DFT results

Calculations on H interstitial defect in a low-density amorphous InGaZnO4 network (5.24 g cm⁻³) (N = 168 atoms, sample 7) with HISS (remark: a learned potential made the glass; the activation energy is too high, to judge by measurements) yield a percolation threshold energy for long-range hopping above the most stable site, charge state +1 of 1.64 eV.
With r²SCAN, we obtain for V_O in a-In-Zn-O (In:Zn = 2:1) (N = 168 atoms, sample 8) (remark: a learned potential made the glass; not checked against measurements; corrected for the glass's own relaxation) a percolation threshold energy for long-range hopping above the most stable site, charge state +2 of 1.66 eV.